Computed values

Crystal  Symmetry  Case  Theory  Remark  Result
OsMg2H6  Fm-3m, cubic  biaxial ε_∥ = +2%, (111) plane  GGA-PBEsol  -  strain energy 3.202 meV atom⁻¹; avg. in-plane stress (+ = tension) 3.322 GPa
TaAlS4  Cmmm, orthorhombic  +2% strain along the [100] axis, no transverse cell relaxation  MACE-MPA-0 (machine-learned potential)  -  strain energy 5.122 meV atom⁻¹; tension-positive uniaxial stress 3.896 GPa
ordered Sc2Se1.5Te1.5  C2, monoclinic  under +1.2% shear between [010] and [001]  GGA-PBEsol  -  strain energy 0.305 meV atom⁻¹; shear stress component 0.321 GPa
Bi2RuFeO6  R3  +2.25% shear strain between [1-100] and [0001]  PET-OMat-S (machine-learned potential)  -  strain energy 0.743 meV atom⁻¹; shear stress component 0.813 GPa
TaNbC  P3m1  +4.5% biaxial strain in the (10-10) plane, other dimensions held  GGA-PBEsol  -  strain energy 91.80 meV atom⁻¹; avg. in-plane stress (+ = tension) 21.46 GPa
ZrHfSnSrO6  R3m, rhombohedral  -1.5% biaxial strain in (0001), no Poisson relaxation  CHGNet 0.3.0 (machine-learned potential)  -  strain energy 5.551 meV atom⁻¹; avg. in-plane stress (+ = tension) -4.122 GPa
ordered In0.5Ga0.5N  P-4m2, tetragonal  [100] axis strained uniaxially by +2%  PBE+D3(BJ)  -  strain energy 3.183 meV atom⁻¹; tension-positive uniaxial stress 3.715 GPa
Co8Ta3Ti  P3m1, trigonal  [0001] axis strained uniaxially by -1.5%  MACE-MPA-0 (machine-learned potential)  -  strain energy 1.810 meV atom⁻¹; tension-positive uniaxial stress -3.051 GPa
diantimony tritelluride (Sb2Te3)  R-3m, rhombohedral  +2% biaxial strain in (0001), no Poisson relaxation  PBE+D3(BJ)  -  strain energy 7.524 meV atom⁻¹; avg. in-plane stress (+ = tension) 1.858 GPa
Co9NbTaTi  Amm2, orthorhombic  [100] axis strained uniaxially by -2%  SevenNet-0 (machine-learned potential)  -  strain energy 1.261 meV atom⁻¹; tension-positive uniaxial stress -1.600 GPa
tungsten(IV) sulfide (WS2)  P6_3/mmc, hexagonal  +2.4% biaxial strain in (0001), no Poisson relaxation  optB86b-vdW  -  strain energy 17.95 meV atom⁻¹; avg. in-plane stress (+ = tension) 6.521 GPa
InBiSb2Te6  -  two-dimensional (2D) nanosheet, under an in-plane biaxial strain of +2.4%  PET-OMat-S (machine-learned potential)  -  strain energy 7.357 meV atom⁻¹; average in-plane stress σ_2D (+ tensile, − compressive) 1.412 N/m
Cr2WSi6  C222, orthorhombic  biaxial ε_∥ = +2%, (001) plane  GGA-PBEsol  -  strain energy 12.67 meV atom⁻¹; avg. in-plane stress (+ = tension) 8.028 GPa
ordered Al0.5Ga0.5BN2  Amm2, orthorhombic  [001] axis strained uniaxially by -2%  MACE-MPA-0 (machine-learned potential)  -  strain energy 2.638 meV atom⁻¹; tension-positive uniaxial stress -5.018 GPa
LaLuO3  P21/m  +2% biaxial strain in the (001) plane, other dimensions held  MACE-MPA-0 (machine-learned potential)  -  strain energy 8.290 meV atom⁻¹; avg. in-plane stress (+ = tension) 4.281 GPa
niobium monophosphide (NbP)  I4_1md, tetragonal  biaxial ε_∥ = -3%, (001) plane  r²SCAN  -  strain energy 35.39 meV atom⁻¹; avg. in-plane stress (+ = tension) -12.10 GPa
Ge2Si  P3m1  +3% biaxial strain in the (0001) plane  Tersoff (force field)  -  strain energy 22.50 meV atom⁻¹; avg. in-plane stress (+ = tension) 5.267 GPa
Pb4SnS5  Immm  +2.25% shear strain between [100] and [001]  PET-OMAD-S (machine-learned potential)  -  strain energy 2.534 meV atom⁻¹; shear stress component 1.425 GPa
ordered Bi2S1.5Te1.5  R3m, rhombohedral  biaxial ε_∥ = +1.5%, (001) plane  PBE+D3(BJ)  -  strain energy 3.229 meV atom⁻¹; avg. in-plane stress (+ = tension) 1.166 GPa
V4ZrN5  Immm, orthorhombic  [100] axis strained uniaxially by -1.2%  GFN1-xTB (tight binding)  doubtful: it relaxed to a cell whose proportions differ from the given one's by over 8%  strain energy 1.324 meV atom⁻¹; tension-positive uniaxial stress -3.591 GPa
CaMgAsI  Pmm2  +3% biaxial strain in the (001) plane, other dimensions held  GGA-PBEsol  -  strain energy 11.02 meV atom⁻¹; avg. in-plane stress (+ = tension) 1.581 GPa
MgZnO2  P3m1  +1.6% uniaxial strain along [0001], other dimensions held  GGA-PBE  -  strain energy 1.502 meV atom⁻¹; tension-positive uniaxial stress 2.756 GPa
ordered Zr0.5Ti0.5O2  Cmmm, orthorhombic  +1.6% biaxial strain in (100), no Poisson relaxation  GGA-PBE  -  strain energy 9.142 meV atom⁻¹; avg. in-plane stress (+ = tension) 7.862 GPa
zinc-blende gallium bismide  F-43m, cubic  [001] axis strained uniaxially by -1.6%  PBEsol+D3(BJ)  -  strain energy 0.942 meV atom⁻¹; tension-positive uniaxial stress -0.597 GPa
cotunnite-type strontium dihydride  -  biaxial ε_∥ = -2.4%, (001) plane  SevenNet-0 (machine-learned potential)  -  strain energy 3.831 meV atom⁻¹; avg. in-plane stress (+ = tension) -1.754 GPa
Ge3Si  P63mc  -2.4% biaxial strain in the (0001) plane, other dimensions held  MACE-MPA-0 (machine-learned potential)  -  strain energy 16.38 meV atom⁻¹; avg. in-plane stress (+ = tension) -5.149 GPa
ordered GaTe0.5Se0.5  -  two-dimensional (2D) nanosheet, uniaxially strained by +2% along a shortest lattice vector  vdW-DF-cx  -  strain energy 2.397 meV atom⁻¹; in-plane uniaxial stress (+ tensile, − compressive) 1.147 N/m
Mo2NbSe4  C2/m, monoclinic  [001] axis strained uniaxially by +1%  SevenNet-l3i5 (machine-learned potential)  -  strain energy 0.159 meV atom⁻¹; tension-positive uniaxial stress 0.232 GPa
Ti8CN3  C222, orthorhombic  +3.6% biaxial strain in (001), no Poisson relaxation  PET-MAD-S 1.6 (machine-learned potential)  -  strain energy 39.33 meV atom⁻¹; avg. in-plane stress (+ = tension) 12.83 GPa
ordered Hf0.5Zr0.5GeO4  I-4, tetragonal  biaxial ε_∥ = +0.75%, (001) plane  SevenNet-0 (machine-learned potential)  -  strain energy 1.514 meV atom⁻¹; avg. in-plane stress (+ = tension) 2.986 GPa
Mg7SiN6  Ibam, orthorhombic  biaxial ε_∥ = -1.6%, (001) plane  MACE-MPA-0+D3(BJ) (machine-learned potential)  -  strain energy 4.422 meV atom⁻¹; avg. in-plane stress (+ = tension) -4.038 GPa
Sn4CdS5  I4/mmm, tetragonal  biaxial ε_∥ = +1.5%, (001) plane  MACE-MPA-0 (machine-learned potential)  -  strain energy 3.227 meV atom⁻¹; avg. in-plane stress (+ = tension) 1.307 GPa